Simulation summary

When a C atom (bonded to 3 H and In; C-In 2.18 Å) of intact adsorbed (3-dimethylaminopropyl)dimethylindium on bare amorphous InGaZnO4 (coverage 0.86 per nm²) is calculated with PBEsol ΔSCF on r²SCAN+rVV10 geometries (remark: not checked against measurements; one small patch, and a learned potential made the glass; partly dissociated, with a bond stretched by over 18%; at best metastable, as a reacted form is lower), the core-level C 1s binding-energy shift (relative to C bonded to 3 H and In in gaseous InMe2(dmp)) is 1.38 eV.